First-principles data

- bismuth antimonide Bi5Sb7 [Cm], (010) surface plane, 6.6 Å thin film: DFT (r2SCAN) ionization energy 4.7 eV